Computed values

Task: estimate the RPBE//rev-vdW-DF2 result for cyclo[C(C(CH2)2)CH(O)CHC(CH)CHCH]_ad → cyclo[C(C(CH2)2)CH(O)CHC(C)CHCH]_ad + H_ad on the (0001) surface of Ru.
Answer: forward barrier E_a,fwd, referenced to the adsorbed reactant 0.37 eV

Q: What does B2GP-PLYP-D3(BJ)//ωB97X-D3(BJ) give for the gas-phase dissociative electron attachment e⁻ + SbH2(NHMe) → SbH2⁻ + NHMe (remark: not checked against measurements)?
A: The thermochemical onset at 0 K is 1.05 eV.

Q: What does HSE06+rVV10 on r2SCAN+rVV10 geometries give for one Pd atom adsorbed on 6% biaxially tensile-strained free-standing pristine monolayer 1H-WSe2 (as-landed position, N_sheet = 81 with PBC)?
A: The HOMO energy relative to the vacuum level on the atom's side is -5.40 eV and the energy of the lowest unoccupied state referenced to the atom-side vacuum level is -4.38 eV.

Task: estimate the r2SCAN+rVV10 result for the reaction Al-O + NH3 → Al-NH2 + H-O of one molecule with one Al-O bond in amorphous Al2O3 (at one 1.83 Å bond picked for a low transition state, with the attacked Al bonded to 5 O, and the leaving O to 3 Al at angles of 118° and 148° to the bond, at the transition state) (remark: a learned potential made the glass; other bonds change too).
Answer: net charge on the attacked Al by Bader partitioning 2.51 e, Bader charge q(O) of the leaving atom -1.56 e, net Bader charge on the reacting molecule's N -1.58 e and q_Bader(transferred H) 0.63 e

Task: estimate the r2SCAN ΔSCF result for an In atom (with a share of the trapped electrons; neighbours O at 2.25, 2.26, 2.31, 2.33 and 2.50 Å; nearest metal Zn at 3.04 Å; 2.6 Å from the defect) at interstitial H (charge -1; as a hydroxyl; nearest metals In at 2.6 Å, Zn at 2.6 Å, In at 2.6 Å, Zn at 2.7 Å and In at 2.9 Å) in amorphous ternary oxide containing indium and zinc in a mole ratio of 1 to 1 (remark: not checked against measurements; a learned potential made the glass; it may ionize in a larger cell; metals trap two of the electrons, and in HSE06 such forms are almost never as stable as charge +1; without the cell's charged background, about 0.2 eV higher per unit of positive charge).
Answer: indium 3d core-level binding energy minus its mean value in the film without defects -0.31 eV

Q: What does PBEsol on HSE06 geometries give for a Ga–vacancy defect pair (Ga_Zn–V_Zn) in InGaZnO4 in P2/m (Ga and Zn ordered in rows, charge 0, spin 1/2, about Cs symmetry, nucleus: In with 6 O at 2.14 to 2.22 Å, 3.98 Å from the atom with the most spin) (remark: this charge is never the stable one; the isotropic part lacks core polarization)?
A: The A_iso(¹¹⁵In) is -13.9 MHz and the anisotropic ¹¹⁵In hyperfine interaction constant b (A∥ = a + 2b) is -0.16 MHz.

Task: estimate the LAK on r2SCAN geometries result for an O atom (bonded to 2 In and 1 Ga at 1.86 to 2.23 Å) in amorphous mixed oxide of indium, gallium and zinc in the atomic proportions 2:2:1 (defect-free quenched configuration #4) (remark: such values missed their lab check; a learned potential made the glass).
Answer: nuclear quadrupole coupling constant C_Q of ¹⁷O 5.31 MHz

Q: What does harmonic transition-state theory on r2SCAN+rVV10//rev-vdW-DF2 give for HBr* + * → Br* + H* on Mo(110), with * a surface site (remark: the same calculation in rev-vdW-DF2 missed its lab check on barriers; the saddle is mainly another motion than the bond's breaking)?
A: The log10 of the forward rate constant in s⁻¹ at 200 °C is 12.5, the log10 of the forward rate constant in s⁻¹ at 300 °C is 12.7, the log10 of the forward rate constant in s⁻¹ at 400 °C is 12.8, the log10 of the reverse reaction rate per site in s⁻¹ at unit coverages and 300 °C is -10.8 and the log10 of the reaction probability per incident gas molecule at 300 °C is 0.0.